Q: What does PET-MAD-S 1.6 (machine-learned potential) give for trigonal BaSi2 (P-3m1)?
A: The E_f is -0.4 eV/atom.
Experimentally, BaSi2 (Pnma) has a formation enthalpy of -0.529 eV/atom (298 K).

Task: estimate the PBEsol result for Cd6Hg12Zn3Te19I2 (Cm) (close pair) (remark: doubtful: the reference from which the result counts may be unsound).
Answer: pairwise interaction energy ΔE_int (positive = repulsive) 0.361 eV

Task: estimate the r2SCAN result for Si_Ti in TiAu2 (I4/mmm) (1 in 9).
Answer: lattice parameter a 3.437 angstrom, lattice parameter c 8.576 angstrom, ⟨dNN⟩ (dopant site, 10-fold coordination) 2.811 angstrom and relative change in volume per atom 0.086 %

Task: estimate the r2SCAN result for a neutral P vacancy (site 1 of 5) in In2Al6P5As3 (P3m1) (48-atom cell).
Answer: average outward movement of the atoms coordinating the defect site -0.202 angstrom and maximum displacement of a host atom from its unrelaxed position 0.512 angstrom

Q: What does PBEsol give for VIr8 (I4/mmm)?
A: The E_f is -0.2 eV/atom.

Q: What does rev-vdW-DF2 give for the (100) facet of TaWN (P4/nmm) (4.6 Å film) (remark: doubtful: it includes the strain energy of another functional's geometry)?
A: The surface formation energy is 3.7 J/m².

Q: What does HSE06 give for the (100) facet of CaPd2GeSi (I4mm) (8.4 Å film)?
A: The E_vac − EF is 4.0 eV.

Q: What does PBEsol give for Sb_Ge (9-fold site) in WCoGe (P31m) (1 in 9)?
A: The ΔE_sub is 1.1 eV.

Task: estimate the r2SCAN result for neutral V_Gd in KGdS2 (R-3m) (28-atom cell).
Answer: calculated energy gap between occupied and unoccupied states 0.000 eV

Q: What does r²SCAN+SOC give for the (110) surface of ZrAuGa (F-43m) (4.4 Å film)?
A: The E_vac − EF is 4.0 eV.

Q: What does PBEsol give for the (010) surface of MoCS (Cmc21) (20.2 Å film)?
A: The mean nearest-neighbour distance is 1.869 angstrom, the slab thickness between the outermost nuclei is 19.03 angstrom and the closest atom–atom distance is 1.682 angstrom.

Task: estimate the PET-OMat-S (machine-learned potential) result for ZrPdSi (P-62m) (remark: without LO-TO splitting).
Answer: highest optical phonon frequency at Γ 345 cm-1

Q: What does optB88-vdW give for a slab model of the (100) surface of ZrIrSi (about 13 Å thick, with Ge for the outermost Si)?
A: The E_vac − EF is 4.6 eV.

Q: What does r²SCAN+rVV10 give for CoAg3Cu2 (C2/m)?
A: The calculated band gap Eg is 0.0 eV.

Q: What does PBEsol give for neutral Cu_i in Cd3HgZn2Te6 (P3m1) (36-atom cell, from the pure elements) (remark: doubtful)?
A: The defect formation energy is 1.7 eV.

Task: estimate the r2SCAN result for a neutral Cs vacancy in CsFeF3 (Pm-3m) (35-atom cell).
Answer: average outward movement of the atoms coordinating the defect site 0.000 angstrom and maximum displacement of a host atom from its unrelaxed position 0.098 angstrom

Task: estimate the mBEEF result for the (110) surface of TiCoNiCu (P4mm) (8.4 Å film).
Answer: net magnetization 0.2 μB/atom

Task: estimate the LDA result for the (11-20) facet of Ti2GaC (R-3m) (6.1 Å film).
Answer: E_vac − EF 3.5 eV

Task: estimate the PBEsol result for Ba4SO3 (P-43m).
Answer: V/N 29 Å^3/atom

Q: What does BLYP give for Ga_Zn in Sr3ZnPtO6 (R-3c) (1 in 4)?
A: The total spin moment per cell is 1 Bohr magnetons and the highest spin moment of any atom is 0.257 Bohr magnetons.

Q: What does LDA give for the (11-20) facet of ScTlGeCl6 (P312) (13.4 Å film) (remark: doubtful: it includes the strain energy of another functional's geometry)?
A: The surface formation energy is 0.3 J/m².

Task: estimate the r2SCAN result for CaMgZn2Se4 (Amm2) (remark: doubtful).
Answer: mh* (harmonic average over directions) 1.671 m_0

Q: What does HSE06 give for YAu2Ga2 (I4/mmm)?
A: The calculated band gap Eg is 0.0 eV.

Q: What does r2SCAN give for neutral Ga_Sb (next to 1 Al and 3 Ga) in Ga4Al2P3Sb3 (Pm) (24-atom cell)?
A: The average outward movement of the atoms coordinating the defect site is -0.112 angstrom and the maximum displacement of a host atom from its unrelaxed position is 0.155 angstrom.